Sr4SiGeO8 [F222]
functional: AM05
formation energy referenced to the Fddd phases of Sr₂GeO₄ and Sr₂SiO₄: 3.097 meV atom⁻¹